With r²SCAN, we obtain for Y2O2Se [P63/mmc] a hole mass (in the ab plane) of 0.71 m_e and a hole mass (along c) of 4.6 m_e.